DFT results

At the DFT-r2SCAN level, Ti2AlRuN4 [P-6m2] shows a ΔE_f of -0.83 eV per atom. According to MS2, Zr6AgAu [Pm-3] (remark: doubtful: it includes the strain energy of another functional's geometry) has a ΔE_f of -0.21 eV per atom. According to BEEF-vdW, CuZn4O5 [Immm] (remark: doubtful: it includes the strain energy of another functional's geometry) has a ΔE_f of -1.12 eV per atom. According to DFT-r2SCAN, Ti10Mn8FeNi [I4/mmm] (remark: doubtful: the cells may be in different spin or electronic states, so their differences needn't come from the stated change) has a ΔE_f of -0.13 eV per atom. At the MACE-MPA-0 (machine-learned potential) level, CrN [P-6m2] shows a ΔE_f of -0.45 eV per atom. In the lab, CrN (Fm-3m) shows a formation enthalpy of -121 kJ/mol (298 K). At the DFT (LDA) level, BaY2O2 [I4/mmm] shows a ΔE_f of -2.59 eV per atom. According to DFT-r2SCAN, Ag2Cu5 [R-3m] has a ΔE_f of 0.11 eV per atom. According to DFT (LDA), Hf5PbSe8 [C2/m] (remark: doubtful: it includes the strain energy of another functional's geometry) has a ΔE_f of -1.06 eV per atom. At the MACE-MPA-0 (machine-learned potential) level, Mo2Ir3Au3 [Pmmn] shows a ΔE_f of 0.09 eV per atom. At the DFT-HSE06 level, MnFe4Pt3Pd4 [Pmmm] (remark: not the ground state) shows a ΔE_f of -0.49 eV per atom. At the AM05 level, NbIr2 [C2/m] (remark: doubtful: it includes the strain energy of another functional's geometry) shows a ΔE_f of -0.40 eV per atom. At the PET-OMat-S (machine-learned potential) level, SrLi2Pd [Cmcm] shows a ΔE_f of -0.34 eV per atom. According to RPA@r2SCAN, As2S2Se [R-3m] has a ΔE_f of -0.09 eV per atom. At the SCAN level, In2Al3As4Bi [I-4m2] (remark: doubtful: it includes the strain energy of another functional's geometry) shows a ΔE_f of -0.33 eV per atom. According to SevenNet-l3i5 (machine-learned potential), Mo3Co3Pt2 [Pmm2] has a ΔE_f of -0.06 eV per atom. At the DFT-r2SCAN level, BaSr3O3 [Ima2] shows a ΔE_f of -2.34 eV per atom. At the DFT-HSE06 level, Nb3Te [Pm-3n] shows a ΔE_f of -0.32 eV per atom. According to DFT-PBEsol, FeAl6Ge2 [P-62m] has a ΔE_f of -0.14 eV per atom. At the DFT-HSE06 level, Sn3C4 [C2/m] (remark: doubtful: it includes the strain energy of another functional's geometry) shows a ΔE_f of 1.04 eV per atom. According to rev-vdW-DF2, ordered Hf0.5Zr0.5CuGa [P-6m2] (P-6m2 configuration, 75% heteroatomic pairs) (remark: doubtful: it includes the strain energy of another functional's geometry) has a ΔE_f of -0.43 eV per atom. According to DFT-r2SCAN, SnGe2 [P6222] has a ΔE_f of 0.47 eV per atom. At the MS-B86bl level, Hf2ZrMo3N6 [P-62m] shows a ΔE_f of -0.78 eV per atom. According to TM, RhCo2Pt2Al5 [P4/mmm] has a ΔE_f of -0.80 eV per atom. At the LAK level, Lu6O6SeS2 [P-31m] (remark: doubtful: it includes the strain energy of another functional's geometry) shows a ΔE_f of -3.42 eV per atom.